formula & case & functional & remark & result \\
\hline
reactant complex of the gas-phase oxidative addition Ir(C2H4)Cp + HBr → IrH(C2H4)CpBr & singlet & ωB97X-D3(BJ) & - & r(Br–H) of the scissile bond 1.43 Å; MBO of the Br–H bond that breaks in the reaction 0.93; iridium–bromine distance for the bond that the reaction forms 2.48 Å; bond order (Mayer) of the Ir–Br bond formed on going from reactants to products 0.50; iridium–hydrogen distance for the bond that the reaction forms 3.19 Å; bond order (Mayer) of the Ir–H bond formed on going from reactants to products 0.00 \\
the gas-phase oxidative addition Pt(CH3)2(CO) + HBr → PtH(CH3)2Br(CO) & - & ωB97X-D3(BJ) & a species has a lower, rearranged form & r(Br···H) in the product (cleaved bond) 3.80 Å; MBO of the broken Br–H bond in the product 0.06; newly formed Pt–Br bond distance in the product 2.47 Å; Pt–Br Mayer bond order in the product (new bond) 0.71; newly formed Pt–H bond distance in the product 1.53 Å; Pt–H Mayer bond order in the product (new bond) 0.82 \\